First-principles data

HSE06 gives an As dangling bond (backed by one As, one Ga and one In) near the interface of Al2O3 on As-terminated In0.5Ga0.5As(001) (1.4 Å into the In0.5Ga0.5As from interface 2, the lower As-terminated (001) face of In0.5Ga0.5As against Al2O3, total charge -1, reaction: As-H → H in one of that atom's back bonds) (remark: one path at one site in one model; an end point may not be fully relaxed; not checked against measurements) an energy of the final state relative to the neutral passivated site alone and an electron at the conduction edge of In0.5Ga0.5As of 1.23 eV.